AlInP2 in R3m, neutral Al vacancy (site 2 of 4), simulation box of 48 atoms by PBE+D3 (remark: doubtful: the moment doesn't fit the electron count, so bands are partly filled on this k-mesh) → computed largest energy gap near the Fermi level 0.876 eV, computed E_LUMO − E_HOMO 0.000 eV; vs expt.: Al0.5In0.5P (alloy, F-43m): smallest direct gap 2.61 eV (film, 6e+17 carriers per cm³, p-type cladding layer in laser structure, photoreflectance)
MoWSe3Te in P3m1, neutral Te vacancy, simulation box of 24 atoms by DFT-PBE → computed largest energy gap near the Fermi level 0.578 eV, computed E_LUMO − E_HOMO 0.578 eV